Q: What does optB88-vdW give for a nanosheet of ZrPt₂Se₅Te (Cm) (1 layer) (remark: doubtful: it includes the strain energy of another functional's geometry)?
A: The ΔEf is -0.50 eV/atom.

Q: What does rMS-RPBEl give for Mg2CdY3Au2Ag (Amm2)?
A: The ΔEf is -0.65 eV/atom.

Task: estimate the rVV10 result for a nanosheet of PtTeSe₄ (P1̄) (1 layer).
Answer: ΔEf 0.00 eV/atom

Task: estimate the HSE06 result for Mo₃RuCo₂Si₃ (P3m1) (remark: doubtful: it includes the strain energy of another functional's geometry).
Answer: ΔEf 0.06 eV/atom